| formula | case | functional | remark | result |
|---|---|---|---|---|
| bare Cu(111) | reaction HfCp(NMe2)3 → Hf(C5H5)(NMe2)2* + NMe2* (HfCp(NMe2)3 = (cyclopentadienyl)tris(dimethylamido)hafnium) at a full inhibitor layer of thiophene (bound by thiophene → C4H3S* + ½ H2; 4.7 per nm²), 1.48 nm² cell, gas at 10 Pa | transition-state theory on rev-vdW-DF2//r2SCAN+rVV10 | not checked against measurements; from a constrained structure, not a true saddle; the inhibitors move aside, over an unknown barrier; with estimated vibrations | log10 of the rate constant of the reaction from the adsorbed state in s⁻¹ (250 °C) -25.3 |
| clean W(110) surface | H2O adsorbed on a full inhibitor layer of ethanethiol (bound by EtSH → C2H5S* + ½ H2; 6.1 per nm²), surface cell area 1.48 nm² | RPBE//r2SCAN+rVV10 | r2SCAN+rVV10 missed its lab check on layers' densities and losses | molecular adsorption energy (negative if bound) 0.01 eV |
| amorphous HfO2 surface bearing 6.7 OH groups per nm² | reaction HfCl4 → HfCl3* + Cl* at a full inhibitor layer of dichlorodimethylsilane (bound by SiMe2Cl2 + H* → SiC2H6Cl* + HCl; 3.3 per nm²), 1.19 nm² surface unit cell, gas-phase pressure of 10 Pa | transition-state theory on ωB97M-V//r2SCAN+rVV10 | not checked against measurements; an unconfirmed saddle; one patch of a glass that a learned potential made; with estimated vibrations | log10 of the rate constant of the reaction from the adsorbed state in s⁻¹ (250 °C) -4.6 |
| a-SiO2 with a Si-CH3 coverage of 4.1 nm⁻² | (1-ethyl-1,4-cyclohexadiene)(ethylbenzene)ruthenium adsorbed, 1.45 nm² surface unit cell, gas-phase pressure of 10 Pa | transition-state theory on HSE06-D3(BJ)//r2SCAN+rVV10 | not checked against measurements; one patch of a glass that a learned potential made; the slab may have a lower form | log10 of the equilibrium fractional coverage by the intact molecule, ignoring reactions (250 °C) -7.1 |
| clean (100)-oriented TiN surface | reaction Co(CO)3(NO) → Co(CO)3* + NO* at a full inhibitor layer of butanethiol (bound by BuSH → C4H9S* + ½ H2; 5.6 per nm²), surface cell area 1.78 nm² | rev-vdW-DF2//r2SCAN+rVV10 | not checked against measurements; other bonds change too; the inhibitors move aside, over an unknown barrier; the reference layer relaxed to a lower form; the top is only an upper limit; the top may be a constrained point on the way into the layer | transition-state energy (relative to the separated reactants) 2.64 eV; shift of the transition-state energy by the inhibitor (inhibited less uninhibited surface, each at its best site) 3.38 eV |
| bare Ru(0001) | reaction HfCl4 → HfCl3* + Cl* at a full inhibitor layer of butylsilane (bound by SiH3(nBu) → SiC4H10* + H2; 6.3 per nm²), less one molecule per cell,, 1.57 nm² cell | r2SCAN+rVV10 | the inhibitors move aside, over an unknown barrier; the reference layer relaxed to a lower form | Bader charge of the reacting Hf atom at the transition state 2.09 e; Bader charge of the reacting Cl atom at the transition state -0.55 e |